DFT results

Ca2TiO4 in Fddd, at 600 K by r2SCAN meta-GGA -> cubic anharmonicity of the forces at classical thermal amplitudes as a percentage of the harmonic term 22, four-phonon share of heat-carrying phonon scattering in per cent 12, Wigner coherence term as a percentage of total κL 26
tetragonal Mg6ZnVO8 in P4/mmm, No. 123, temp. 600 K by r2SCAN+U -> cubic anharmonicity of the forces at classical thermal amplitudes as a percentage of the harmonic term 19, four-phonon share of heat-carrying phonon scattering in per cent 12
NaYS2 in R-3m, at 300 K by r2SCAN meta-GGA -> cubic anharmonicity of the forces at classical thermal amplitudes as a percentage of the harmonic term 19, four-phonon share of heat-carrying phonon scattering in per cent 12, Wigner coherence term as a percentage of total κL 2
monoclinic CrSn(PO4)2 in P21/m, No. 11, temp. 600 K by r2SCAN+U -> cubic anharmonicity of the forces at classical thermal amplitudes as a percentage of the harmonic term 18, four-phonon share of heat-carrying phonon scattering in per cent 18, Wigner coherence term as a percentage of total κL 18
rhombohedral Sc2O3 (scandium(III) oxide) in R-3c, No. 167, temp. 300 K by r2SCAN meta-GGA -> cubic anharmonicity of the forces at classical thermal amplitudes as a percentage of the harmonic term 14, four-phonon share of heat-carrying phonon scattering in per cent 4, Wigner coherence term as a percentage of total κL 3
2H-WS2 in P63/mmc, at 600 K by r2SCAN+rVV10 -> cubic anharmonicity of the forces at classical thermal amplitudes as a percentage of the harmonic term 16, four-phonon share of heat-carrying phonon scattering in per cent 10, Wigner coherence term as a percentage of total κL 0.00
olivine-type NaErGeO4, temp. 600 K by r2SCAN meta-GGA -> cubic anharmonicity of the forces at classical thermal amplitudes as a percentage of the harmonic term 22, four-phonon share of heat-carrying phonon scattering in per cent 10, Wigner coherence term as a percentage of total κL 17
orthorhombic PbSbO2Cl in Cmcm, No. 63, temp. 300 K by r2SCAN meta-GGA -> cubic anharmonicity of the forces at classical thermal amplitudes as a percentage of the harmonic term 15, four-phonon share of heat-carrying phonon scattering in per cent 12, Wigner coherence term as a percentage of total κL 14
half-Heusler NbRuSb, temp. 300 K by r2SCAN meta-GGA -> cubic anharmonicity of the forces at classical thermal amplitudes as a percentage of the harmonic term 12, four-phonon share of heat-carrying phonon scattering in per cent 4, Wigner coherence term as a percentage of total κL 0.00
orthorhombic Mg2(BO3)F in Pnma, No. 62, temp. 600 K by r2SCAN meta-GGA -> cubic anharmonicity of the forces at classical thermal amplitudes as a percentage of the harmonic term 19, four-phonon share of heat-carrying phonon scattering in per cent 13, Wigner coherence term as a percentage of total κL 22
tetragonal CsRbCa2Bi2 in P4mm, No. 99, temp. 600 K by r2SCAN+rVV10 -> cubic anharmonicity of the forces at classical thermal amplitudes as a percentage of the harmonic term 30, four-phonon share of heat-carrying phonon scattering in per cent 23, Wigner coherence term as a percentage of total κL 9
monoclinic SrMn4O8 in C2/m, No. 12, temp. 600 K by r2SCAN+U -> cubic anharmonicity of the forces at classical thermal amplitudes as a percentage of the harmonic term 19, four-phonon share of heat-carrying phonon scattering in per cent 13, Wigner coherence term as a percentage of total κL 11